Rb2KMnF6 [I4/m, No. 87] by r²SCAN+U → site-projected magnetic moment of Mn 3.30 μ_B
CrNi5 [P-62m, No. 189] by r2SCAN → site-projected magnetic moment of Cr 2.37 μ_B